Simulation summary

According to r²SCAN, rock-salt zirconium(IV) carbide (Fm-3m, cubic) (spin-orbit: if heavy) has a r2SCAN electron-phonon resistivity at 300 K in the lowest-resistivity direction, including any SOC correction of 18.22 micro-ohm cm, a maximum-to-minimum directional resistivity ratio from r2SCAN with any spin-orbit coupling correction of 1.00, a phonon-limited resistivity at 77 K from the Ziman formula (r2SCAN, including any spin-orbit correction) of 0.92 micro-ohm cm, a temperature coefficient of resistivity (TCR) due to electron-phonon scattering at 300 K of 0.504 % per K, an electron transport relaxation time τtr at 300 K (Drude model, r2SCAN, incl. any SOC correction) of 25.9 fs and a Drude plasma energy at the r2SCAN level, with any correction for the spin-orbit interaction of 3.22 eV.
According to r²SCAN, Sc2GeSiO2 (P-4m2) (spin-orbit: if heavy) has a r2SCAN electron-phonon resistivity at 300 K in the lowest-resistivity direction, including any SOC correction of 8.80 micro-ohm cm, a maximum-to-minimum directional resistivity ratio from r2SCAN with any spin-orbit coupling correction of 68.86, a ρph(77 K) from Ziman's resistivity formula of 1.57 micro-ohm cm, a phonon-limited TCR at 300 K (r2SCAN, including any SOC correction) of 0.382 % per K, an electron transport relaxation time τtr at 300 K (Drude model, r2SCAN, incl. any SOC correction) of 9.5 fs and a Drude plasma energy at the r2SCAN level, with any correction for the spin-orbit interaction of 6.26 eV.
According to r²SCAN, niobium subnitride (Pnnm, orthorhombic) (spin-orbit: if heavy) has a r2SCAN electron-phonon resistivity at 300 K in the lowest-resistivity direction, including any SOC correction of 17.10 micro-ohm cm, a maximum-to-minimum directional resistivity ratio from r2SCAN with any spin-orbit coupling correction of 1.61, a phonon-limited resistivity at 77 K from the Ziman formula (r2SCAN, including any spin-orbit correction) of 2.47 micro-ohm cm, a phonon-limited TCR at 300 K (r2SCAN, including any SOC correction) of 0.401 % per K, an electron transport relaxation time τtr at 300 K (Drude model, r2SCAN, incl. any SOC correction) of 8.2 fs and a Drude plasma energy at the r2SCAN level, with any correction for the spin-orbit interaction of 5.23 eV.
At the r²SCAN level, Ti5Be2B8 (titanium beryllium boride) (Amm2, orthorhombic) (spin-orbit: if heavy) shows a r2SCAN electron-phonon resistivity at 300 K in the lowest-resistivity direction, including any SOC correction of 7.90 micro-ohm cm, a maximum-to-minimum directional resistivity ratio from r2SCAN with any spin-orbit coupling correction of 1.59, a phonon-limited resistivity at 77 K from the Ziman formula (r2SCAN, including any spin-orbit correction) of 0.30 micro-ohm cm, a temperature coefficient of resistivity (TCR) due to electron-phonon scattering at 300 K of 0.529 % per K, an electron transport relaxation time τtr at 300 K (Drude model, r2SCAN, incl. any SOC correction) of 26.3 fs and a Drude plasma energy at the r2SCAN level, with any correction for the spin-orbit interaction of 4.43 eV.
At the r²SCAN level, fluorite-type copper dialuminide (Fm-3m, cubic) (spin-orbit: if heavy) shows a r2SCAN electron-phonon resistivity at 300 K in the lowest-resistivity direction, including any SOC correction of 4.08 micro-ohm cm, a maximum-to-minimum directional resistivity ratio from r2SCAN with any spin-orbit coupling correction of 1.00, a phonon-limited resistivity at 77 K from the Ziman formula (r2SCAN, including any spin-orbit correction) of 0.36 micro-ohm cm, a phonon-limited TCR at 300 K (r2SCAN, including any SOC correction) of 0.405 % per K, an electron transport relaxation time τtr at 300 K (Drude model, r2SCAN, incl. any SOC correction) of 18.0 fs and a Drude plasma energy at the r2SCAN level, with any correction for the spin-orbit interaction of 8.17 eV.
According to r²SCAN, Ti2CN (R-3m, rhombohedral) (spin-orbit: if heavy) has a r2SCAN electron-phonon resistivity at 300 K in the lowest-resistivity direction, including any SOC correction of 12.70 micro-ohm cm, a maximum-to-minimum directional resistivity ratio from r2SCAN with any spin-orbit coupling correction of 1.05, a phonon-limited resistivity at 77 K from the Ziman formula (r2SCAN, including any spin-orbit correction) of 0.59 micro-ohm cm, a phonon-limited TCR at 300 K (r2SCAN, including any SOC correction) of 0.498 % per K, an electron transport relaxation time τtr at 300 K (Drude model, r2SCAN, incl. any SOC correction) of 9.5 fs and a Drude plasma energy at the r2SCAN level, with any correction for the spin-orbit interaction of 6.33 eV.
At the r²SCAN level, ZrBeB (zirconium beryllium boride) (P-6m2, hexagonal) (spin-orbit: if heavy) shows a r2SCAN electron-phonon resistivity at 300 K in the lowest-resistivity direction, including any SOC correction of 12.58 micro-ohm cm, a maximum-to-minimum directional resistivity ratio from r2SCAN with any spin-orbit coupling correction of 1.21, a phonon-limited resistivity at 77 K from the Ziman formula (r2SCAN, including any spin-orbit correction) of 0.93 micro-ohm cm, a temperature coefficient of resistivity (TCR) due to electron-phonon scattering at 300 K of 0.469 % per K, an electron transport relaxation time τtr at 300 K (Drude model, r2SCAN, incl. any SOC correction) of 11.7 fs and a Drude plasma energy at the r2SCAN level, with any correction for the spin-orbit interaction of 5.60 eV.
According to r²SCAN, ZrBe4C3 (zirconium beryllium carbide) (R-3m, rhombohedral) (spin-orbit: if heavy) has a r2SCAN electron-phonon resistivity at 300 K in the lowest-resistivity direction, including any SOC correction of 29.20 micro-ohm cm, a maximum-to-minimum directional resistivity ratio from r2SCAN with any spin-orbit coupling correction of 1.31, a phonon-limited resistivity at 77 K from the Ziman formula (r2SCAN, including any spin-orbit correction) of 1.91 micro-ohm cm, a temperature coefficient of resistivity (TCR) due to electron-phonon scattering at 300 K of 0.531 % per K, an electron transport relaxation time τtr at 300 K (Drude model, r2SCAN, incl. any SOC correction) of 29.4 fs and a Drude plasma energy at the r2SCAN level, with any correction for the spin-orbit interaction of 2.29 eV.
According to r²SCAN, Sc3Zr2N5 (scandium zirconium nitride) (C2/m, monoclinic) (spin-orbit: if heavy) has a r2SCAN electron-phonon resistivity at 300 K in the lowest-resistivity direction, including any SOC correction of 11.81 micro-ohm cm, a maximum-to-minimum directional resistivity ratio from r2SCAN with any spin-orbit coupling correction of 1.08, a ρph(77 K) from Ziman's resistivity formula of 0.53 micro-ohm cm, a phonon-limited TCR at 300 K (r2SCAN, including any SOC correction) of 0.499 % per K, an electron transport relaxation time τtr at 300 K (Drude model, r2SCAN, incl. any SOC correction) of 11.7 fs and a Drude plasma energy at the r2SCAN level, with any correction for the spin-orbit interaction of 5.82 eV.
At the r²SCAN level, Sc4BeB3O2 (P-6m2, hexagonal) (spin-orbit: if heavy) shows a r2SCAN electron-phonon resistivity at 300 K in the lowest-resistivity direction, including any SOC correction of 29.33 micro-ohm cm, a maximum-to-minimum directional resistivity ratio from r2SCAN with any spin-orbit coupling correction of 2.60, a phonon-limited resistivity at 77 K from the Ziman formula (r2SCAN, including any spin-orbit correction) of 1.59 micro-ohm cm, a temperature coefficient of resistivity (TCR) due to electron-phonon scattering at 300 K of 0.475 % per K, an electron transport relaxation time τtr at 300 K (Drude model, r2SCAN, incl. any SOC correction) of 12.6 fs and a Drude plasma energy at the r2SCAN level, with any correction for the spin-orbit interaction of 3.25 eV.
At the r²SCAN level, MgCu2 (Fd-3m) (spin-orbit: if heavy) shows a r2SCAN electron-phonon resistivity at 300 K in the lowest-resistivity direction, including any SOC correction of 4.67 micro-ohm cm, a maximum-to-minimum directional resistivity ratio from r2SCAN with any spin-orbit coupling correction of 1.00, a phonon-limited resistivity at 77 K from the Ziman formula (r2SCAN, including any spin-orbit correction) of 0.71 micro-ohm cm, a phonon-limited TCR at 300 K (r2SCAN, including any SOC correction) of 0.365 % per K, an electron transport relaxation time τtr at 300 K (Drude model, r2SCAN, incl. any SOC correction) of 17.5 fs and a Drude plasma energy at the r2SCAN level, with any correction for the spin-orbit interaction of 7.74 eV.
At the r²SCAN level, Mg2ZrAlB8 (magnesium zirconium aluminum boride) (P6/mmm, hexagonal) shows a r2SCAN electron-phonon resistivity at 300 K in the lowest-resistivity direction, including any SOC correction of 5.12 micro-ohm cm.
At the r²SCAN level, Sc6C2O2N (C2/m, monoclinic) (spin-orbit: if heavy) shows a r2SCAN electron-phonon resistivity at 300 K in the lowest-resistivity direction, including any SOC correction of 13.57 micro-ohm cm, a maximum-to-minimum directional resistivity ratio from r2SCAN with any spin-orbit coupling correction of 2.57, a phonon-limited resistivity at 77 K from the Ziman formula (r2SCAN, including any spin-orbit correction) of 0.74 micro-ohm cm, a phonon-limited TCR at 300 K (r2SCAN, including any SOC correction) of 0.500 % per K, an electron transport relaxation time τtr at 300 K (Drude model, r2SCAN, incl. any SOC correction) of 29.4 fs and an unscreened plasma frequency ωp from the r²SCAN functional of 2.88 eV.
At the r²SCAN level, the Ni-Be-Al compound Ni2BeAl (Fm-3m, cubic) (spin-orbit: if heavy) shows a r2SCAN electron-phonon resistivity at 300 K in the lowest-resistivity direction, including any SOC correction of 6.32 micro-ohm cm, a maximum-to-minimum directional resistivity ratio from r2SCAN with any spin-orbit coupling correction of 1.00, a phonon-limited resistivity at 77 K from the Ziman formula (r2SCAN, including any spin-orbit correction) of 0.86 micro-ohm cm, a phonon-limited TCR at 300 K (r2SCAN, including any SOC correction) of 0.386 % per K, an electron transport relaxation time τtr at 300 K (Drude model, r2SCAN, incl. any SOC correction) of 14.5 fs and a Drude plasma energy at the r2SCAN level, with any correction for the spin-orbit interaction of 7.32 eV.
According to r²SCAN, Ti4ON4 (I4/m) (spin-orbit: if heavy) has a r2SCAN electron-phonon resistivity at 300 K in the lowest-resistivity direction, including any SOC correction of 16.05 micro-ohm cm, a maximum-to-minimum directional resistivity ratio from r2SCAN with any spin-orbit coupling correction of 3.15, a phonon-limited resistivity at 77 K from the Ziman formula (r2SCAN, including any spin-orbit correction) of 1.76 micro-ohm cm, a phonon-limited TCR at 300 K (r2SCAN, including any SOC correction) of 0.473 % per K, an electron transport relaxation time τtr at 300 K (Drude model, r2SCAN, incl. any SOC correction) of 8.5 fs and a Drude plasma energy at the r2SCAN level, with any correction for the spin-orbit interaction of 4.42 eV.
According to r²SCAN, ZrGeAs (P4/nmm) (spin-orbit: if heavy) has a r2SCAN electron-phonon resistivity at 300 K in the lowest-resistivity direction, including any SOC correction of 14.75 micro-ohm cm, a maximum-to-minimum directional resistivity ratio from r2SCAN with any spin-orbit coupling correction of 6.62, a ρph(77 K) from Ziman's resistivity formula of 2.94 micro-ohm cm, a phonon-limited TCR at 300 K (r2SCAN, including any SOC correction) of 0.366 % per K, an electron transport relaxation time τtr at 300 K (Drude model, r2SCAN, incl. any SOC correction) of 9.3 fs and a Drude plasma energy at the r2SCAN level, with any correction for the spin-orbit interaction of 5.06 eV.
According to r²SCAN, the Mg-Pd-Be compound MgPdBe4 (F-43m, cubic) (spin-orbit: if heavy) has a r2SCAN electron-phonon resistivity at 300 K in the lowest-resistivity direction, including any SOC correction of 28.28 micro-ohm cm, a maximum-to-minimum directional resistivity ratio from r2SCAN with any spin-orbit coupling correction of 1.00, a phonon-limited resistivity at 77 K from the Ziman formula (r2SCAN, including any spin-orbit correction) of 2.00 micro-ohm cm, a temperature coefficient of resistivity (TCR) due to electron-phonon scattering at 300 K of 0.490 % per K, an electron transport relaxation time τtr at 300 K (Drude model, r2SCAN, incl. any SOC correction) of 40.8 fs and a Drude plasma energy at the r2SCAN level, with any correction for the spin-orbit interaction of 2.06 eV.
According to r²SCAN, the Sc-Zr-Ru compound ScZrRu2 (Fm-3m, cubic) (spin-orbit: if heavy) has a r2SCAN electron-phonon resistivity at 300 K in the lowest-resistivity direction, including any SOC correction of 4.33 micro-ohm cm, a maximum-to-minimum directional resistivity ratio from r2SCAN with any spin-orbit coupling correction of 1.00, a phonon-limited resistivity at 77 K from the Ziman formula (r2SCAN, including any spin-orbit correction) of 0.60 micro-ohm cm, a phonon-limited TCR at 300 K (r2SCAN, including any SOC correction) of 0.370 % per K, an electron momentum relaxation time at 300 K (Drude model) of 32.3 fs and an unscreened plasma frequency ωp from the r²SCAN functional of 5.92 eV.
At the r²SCAN level, NaPdAl4As2 (sodium palladium aluminum arsenide) (R-3m, rhombohedral) (spin-orbit: if heavy) shows a r2SCAN electron-phonon resistivity at 300 K in the lowest-resistivity direction, including any SOC correction of 15.28 micro-ohm cm, a maximum-to-minimum directional resistivity ratio from r2SCAN with any spin-orbit coupling correction of 61.56, a phonon-limited resistivity at 77 K from the Ziman formula (r2SCAN, including any spin-orbit correction) of 2.86 micro-ohm cm, a phonon-limited TCR at 300 K (r2SCAN, including any SOC correction) of 0.389 % per K, an electron transport relaxation time τtr at 300 K (Drude model, r2SCAN, incl. any SOC correction) of 19.8 fs and a Drude plasma energy at the r2SCAN level, with any correction for the spin-orbit interaction of 3.30 eV.
At the r²SCAN level, L12 Cu3Al (spin-orbit: if heavy) shows a r2SCAN electron-phonon resistivity at 300 K in the lowest-resistivity direction, including any SOC correction of 3.99 micro-ohm cm, a maximum-to-minimum directional resistivity ratio from r2SCAN with any spin-orbit coupling correction of 1.00, a phonon-limited resistivity at 77 K from the Ziman formula (r2SCAN, including any spin-orbit correction) of 0.61 micro-ohm cm, a phonon-limited TCR at 300 K (r2SCAN, including any SOC correction) of 0.366 % per K, an electron transport relaxation time τtr at 300 K (Drude model, r2SCAN, incl. any SOC correction) of 15.0 fs and a Drude plasma energy at the r2SCAN level, with any correction for the spin-orbit interaction of 9.05 eV.
According to r²SCAN, ScZrN2 (scandium zirconium nitride) (P4/mmm, tetragonal) (spin-orbit: if heavy) has a r2SCAN electron-phonon resistivity at 300 K in the lowest-resistivity direction, including any SOC correction of 10.12 micro-ohm cm, a maximum-to-minimum directional resistivity ratio from r2SCAN with any spin-orbit coupling correction of 1.09, a phonon-limited resistivity at 77 K from the Ziman formula (r2SCAN, including any spin-orbit correction) of 0.56 micro-ohm cm, a phonon-limited TCR at 300 K (r2SCAN, including any SOC correction) of 0.482 % per K, an electron transport relaxation time τtr at 300 K (Drude model, r2SCAN, incl. any SOC correction) of 10.3 fs and a Drude plasma energy at the r2SCAN level, with any correction for the spin-orbit interaction of 6.65 eV.
At the r²SCAN level, Zr3NiAl2N (zirconium nickel aluminum nitride) (Fd-3m, cubic) (spin-orbit: if heavy) shows a r2SCAN electron-phonon resistivity at 300 K in the lowest-resistivity direction, including any SOC correction of 75.75 micro-ohm cm, a maximum-to-minimum directional resistivity ratio from r2SCAN with any spin-orbit coupling correction of 1.00, a phonon-limited resistivity at 77 K from the Ziman formula (r2SCAN, including any spin-orbit correction) of 8.69 micro-ohm cm, a phonon-limited TCR at 300 K (r2SCAN, including any SOC correction) of 0.397 % per K, an electron momentum relaxation time at 300 K (Drude model) of 23.7 fs and an unscreened plasma frequency ωp from the r²SCAN functional of 1.65 eV.
At the r²SCAN level, Sc2Ga5O10 (scandium gallium oxide) (R-3m, rhombohedral) (spin-orbit: if heavy) shows a r2SCAN electron-phonon resistivity at 300 K in the lowest-resistivity direction, including any SOC correction of 36.80 micro-ohm cm, a maximum-to-minimum directional resistivity ratio from r2SCAN with any spin-orbit coupling correction of 265.52, a phonon-limited resistivity at 77 K from the Ziman formula (r2SCAN, including any spin-orbit correction) of 5.10 micro-ohm cm, a phonon-limited TCR at 300 K (r2SCAN, including any SOC correction) of 0.458 % per K, an electron transport relaxation time τtr at 300 K (Drude model, r2SCAN, incl. any SOC correction) of 14.1 fs and a Drude plasma energy at the r2SCAN level, with any correction for the spin-orbit interaction of 2.51 eV.
At the r²SCAN level, Sr6Ca2YO9 (strontium calcium yttrium oxide) (P-3m1, trigonal) shows a r2SCAN electron-phonon resistivity at 300 K in the lowest-resistivity direction, including any SOC correction of 89.14 micro-ohm cm.
At the r²SCAN level, the Ti-Zn-Al compound Ti3Zn4Al5 (Pmmm, orthorhombic) (spin-orbit: if heavy) shows a r2SCAN electron-phonon resistivity at 300 K in the lowest-resistivity direction, including any SOC correction of 7.90 micro-ohm cm, a maximum-to-minimum directional resistivity ratio from r2SCAN with any spin-orbit coupling correction of 1.44, a ρph(77 K) from Ziman's resistivity formula of 0.78 micro-ohm cm, a phonon-limited TCR at 300 K (r2SCAN, including any SOC correction) of 0.404 % per K, an electron transport relaxation time τtr at 300 K (Drude model, r2SCAN, incl. any SOC correction) of 24.6 fs and a Drude plasma energy at the r2SCAN level, with any correction for the spin-orbit interaction of 4.70 eV.
At the r²SCAN level, Sc5As4Se (Immm, orthorhombic) shows a r2SCAN electron-phonon resistivity at 300 K in the lowest-resistivity direction, including any SOC correction of 15.69 micro-ohm cm.
At the r²SCAN level, YMg5Rh (Cmcm) (spin-orbit: if heavy) shows a r2SCAN electron-phonon resistivity at 300 K in the lowest-resistivity direction, including any SOC correction of 10.56 micro-ohm cm, a maximum-to-minimum directional resistivity ratio from r2SCAN with any spin-orbit coupling correction of 2.77, a phonon-limited resistivity at 77 K from the Ziman formula (r2SCAN, including any spin-orbit correction) of 2.96 micro-ohm cm, a phonon-limited TCR at 300 K (r2SCAN, including any SOC correction) of 0.361 % per K, an electron transport relaxation time τtr at 300 K (Drude model, r2SCAN, incl. any SOC correction) of 16.7 fs and a Drude plasma energy at the r2SCAN level, with any correction for the spin-orbit interaction of 4.05 eV.
At the r²SCAN level, ordered YGa0.5Al2.5 (Amm2, orthorhombic) (spin-orbit: if heavy) shows a r2SCAN electron-phonon resistivity at 300 K in the lowest-resistivity direction, including any SOC correction of 10.16 micro-ohm cm, a maximum-to-minimum directional resistivity ratio from r2SCAN with any spin-orbit coupling correction of 2.81, a ρph(77 K) from Ziman's resistivity formula of 2.11 micro-ohm cm, a phonon-limited TCR at 300 K (r2SCAN, including any SOC correction) of 0.384 % per K, an electron transport relaxation time τtr at 300 K (Drude model, r2SCAN, incl. any SOC correction) of 15.0 fs and a Drude plasma energy at the r2SCAN level, with any correction for the spin-orbit interaction of 4.35 eV.
At the r²SCAN level, Sc7B8O3 (P-3m1, trigonal) shows a r2SCAN electron-phonon resistivity at 300 K in the lowest-resistivity direction, including any SOC correction of 21.03 micro-ohm cm.
According to r²SCAN, In4AsSe (P-3m1) (spin-orbit: if heavy) has a r2SCAN electron-phonon resistivity at 300 K in the lowest-resistivity direction, including any SOC correction of 23.05 micro-ohm cm, a maximum-to-minimum directional resistivity ratio from r2SCAN with any spin-orbit coupling correction of 1.67, a phonon-limited resistivity at 77 K from the Ziman formula (r2SCAN, including any spin-orbit correction) of 5.46 micro-ohm cm, a phonon-limited TCR at 300 K (r2SCAN, including any SOC correction) of 0.345 % per K, an electron momentum relaxation time at 300 K (Drude model) of 8.7 fs and an unscreened plasma frequency ωp from the r²SCAN functional of 4.59 eV.
According to r²SCAN, NaSc2B2O2 (R-3m, rhombohedral) (spin-orbit: if heavy) has a r2SCAN electron-phonon resistivity at 300 K in the lowest-resistivity direction, including any SOC correction of 75.82 micro-ohm cm, a maximum-to-minimum directional resistivity ratio from r2SCAN with any spin-orbit coupling correction of 14.34, a phonon-limited resistivity at 77 K from the Ziman formula (r2SCAN, including any spin-orbit correction) of 6.10 micro-ohm cm, a temperature coefficient of resistivity (TCR) due to electron-phonon scattering at 300 K of 0.470 % per K, an electron transport relaxation time τtr at 300 K (Drude model, r2SCAN, incl. any SOC correction) of 10.0 fs and a Drude plasma energy at the r2SCAN level, with any correction for the spin-orbit interaction of 2.11 eV.
According to r²SCAN, the Ca-Pd-Al compound Ca3Pd3Al (Cmcm, orthorhombic) (spin-orbit: if heavy) has a r2SCAN electron-phonon resistivity at 300 K in the lowest-resistivity direction, including any SOC correction of 13.70 micro-ohm cm, a maximum-to-minimum directional resistivity ratio from r2SCAN with any spin-orbit coupling correction of 3.25, a phonon-limited resistivity at 77 K from the Ziman formula (r2SCAN, including any spin-orbit correction) of 3.99 micro-ohm cm, a phonon-limited TCR at 300 K (r2SCAN, including any SOC correction) of 0.356 % per K, an electron momentum relaxation time at 300 K (Drude model) of 16.9 fs and an unscreened plasma frequency ωp from the r²SCAN functional of 3.58 eV.